DFT results

Formula & Space group & Theory & Result & experimental value \\
\hline
intermetallic La5AgPb3 & P63/mcm & DFT (r2SCAN) & magnetic Curie temperature 262 K; magnetic transition temperature from mean-field theory (MFT) 497 K; Curie–Weiss temperature 497 K; magnon bandwidth 551 meV; spin wave stiffness parameter D_sw 628 meV Å²; exchange constant A 1.7 pJ/m & - \\
intermetallic Nb6MnIn & Pm-3 & DFT (r2SCAN) & magnetic Curie temperature 760 K; magnetic transition temperature from mean-field theory (MFT) 869 K; Curie–Weiss temperature 869 K; magnon bandwidth 181 meV & - \\
ScVFe2 & P4/mmm & DFT (r2SCAN) & magnetic Curie temperature 1580 K; magnetic transition temperature from mean-field theory (MFT) 2210 K; Curie–Weiss temperature -2490 K; magnon bandwidth 843 meV; spin wave stiffness parameter D_sw 2200 meV Å²; exchange constant A 28 pJ/m & - \\
Sr2RhO4 (distrontium rhodate) & I4/mmm & DFT (r2SCAN) & magnetic Curie temperature 262 K & - \\
Ba2NiO4 & I4/mmm & DFT (r2SCAN) & magnetic Curie temperature 354 K & - \\
cesium potassium zinc fluoride Cs2KZnF6 & Fm-3m & DFT (r2SCAN) & magnetic Curie temperature 46 K; magnetic transition temperature from mean-field theory (MFT) 55 K; Curie–Weiss temperature 55 K; magnon bandwidth 53 meV; spin wave stiffness parameter D_sw 345 meV Å²; exchange constant A 0.76 pJ/m & - \\
intermetallic Y6MgPd2 & Immm & DFT (r2SCAN) & magnetic Curie temperature 3.4 K; magnetic transition temperature from mean-field theory (MFT) 4.2 K; Curie–Weiss temperature 4.1 K; magnon bandwidth 41 meV & - \\
europium tin bromide EuSn2Br6 & R-3m & r²SCAN+U & magnetic Curie temperature 3.2 K; magnetic transition temperature from mean-field theory (MFT) 6.6 K; Curie–Weiss temperature 6.6 K; magnon bandwidth 0.73 meV & - \\
bismuth niobium selenide BiNb4Se8 & Imm2 & DFT (r2SCAN) & magnetic Curie temperature 9.0 K; magnetic transition temperature from mean-field theory (MFT) 15 K; Curie–Weiss temperature 15 K; magnon bandwidth 44 meV & - \\
calcium manganese gallium oxide CaMn3Ga4O12 & Im-3 & DFT (r2SCAN) & magnetic Curie temperature 106 K; magnetic transition temperature from mean-field theory (MFT) 145 K; Curie–Weiss temperature 145 K; magnon bandwidth 42 meV; spin wave stiffness parameter D_sw 65 meV Å²; exchange constant A 1.4 pJ/m & - \\
Sr2Eu(AsO4)2 & R-3m & r²SCAN+U & magnetic Curie temperature 0.44 K; magnetic transition temperature from mean-field theory (MFT) 0.64 K; Curie–Weiss temperature 0.64 K; magnon bandwidth 0.069 meV; spin wave stiffness parameter D_sw 0.21 meV Å²; exchange constant A 0.00 pJ/m & - \\
lithium rhodium zirconium oxide Li4RhZrO6 & C2 & DFT (r2SCAN) & magnetic Curie temperature 17 K & - \\
Eu(NH3)2(BH4)2 & Pbcn & r²SCAN+U & magnetic Curie temperature 2.7 K; magnetic transition temperature from mean-field theory (MFT) 4.5 K; Curie–Weiss temperature 4.5 K; magnon bandwidth 0.66 meV; spin wave stiffness parameter D_sw 1.1 meV Å²; exchange constant A 0.02 pJ/m & - \\
intermetallic V6CrAl & Pm-3 & DFT (r2SCAN) & magnetic Curie temperature 573 K & - \\
barium yttrium iron oxide BaYFe4O7 & P21 & DFT (r2SCAN) & magnetic Curie temperature 90 K; magnetic transition temperature from mean-field theory (MFT) 335 K; magnon bandwidth 64 meV; spin wave stiffness parameter D_sw 237 meV Å²; exchange constant A 0.52 pJ/m & - \\
zinc cobalt iron oxide ZnCoFe4O8 & R3m & DFT (r2SCAN) & magnetic Curie temperature 423 K; spin wave stiffness parameter D_sw 345 meV Å²; exchange constant A 6.5 pJ/m & Co0.5Zn0.5Fe2O4 (alloy, Fd-3m): Curie temperature 543 K (ceramic) \\
Ba2TiIrO6 & Fm-3m & DFT (r2SCAN) & magnetic Curie temperature 218 K; magnetic transition temperature from mean-field theory (MFT) 311 K; Curie–Weiss temperature 311 K; spin wave stiffness parameter D_sw 473 meV Å²; exchange constant A 1.5 pJ/m & - \\
intermetallic La3AgIn2 & P4/mmm & DFT (r2SCAN) & magnetic Curie temperature 76 K; magnetic transition temperature from mean-field theory (MFT) 94 K; Curie–Weiss temperature 84 K & - \\
intermetallic Sc5CrRu6 & Immm & DFT (r2SCAN) & magnetic Curie temperature 135 K; magnetic transition temperature from mean-field theory (MFT) 158 K; Curie–Weiss temperature 158 K; magnon bandwidth 101 meV & - \\
Ca2Rh2O7 & Fd-3m & DFT (r2SCAN) & magnetic Curie temperature 215 K & - \\
intermetallic Nb12MnAl3 & Pmmm & DFT (r2SCAN) & magnetic Curie temperature 459 K; magnetic transition temperature from mean-field theory (MFT) 578 K; Curie–Weiss temperature 578 K; magnon bandwidth 132 meV & - \\
barium aluminum vanadium oxide BaAlV2O8 & P-3m1 & DFT (r2SCAN) & magnetic Curie temperature 79 K; spin wave stiffness parameter D_sw 446 meV Å²; exchange constant A 0.99 pJ/m & - \\
intermetallic ScZr2Ga2 & P4/mbm & DFT (r2SCAN) & magnetic Curie temperature 72 K; spin wave stiffness parameter D_sw 295 meV Å²; exchange constant A 1.2 pJ/m & - \\
lanthanum cobalt germanide LaCo4Ge2 & P42/mnm & DFT (r2SCAN) & magnetic Curie temperature 370 K; magnetic transition temperature from mean-field theory (MFT) 674 K; Curie–Weiss temperature 674 K; magnon bandwidth 358 meV & - \\